Computed values

Crystal & Space group & experimental value & Method & Enthalpy of formation [eV/atom] \\
\hline
ZrCuAg intermetallic & I4mm, No. 107 & - & mBEEF & -0.1 \\
ZnWO4 & P2/c & formation enthalpy -1230.9 kJ/mol (monoclinic, 298 K) & RPA@r2SCAN & -2.1 \\
PdPtAu$_{2}$Cu$_{2}$In$_{2}$ & C222, No. 21 & - & PET-MAD-S 1.6 (machine-learned potential) & -0.3 \\
lead germanide PbGe$_{3}$ & I-42d, No. 122 & - & HSE06 & 0.2 \\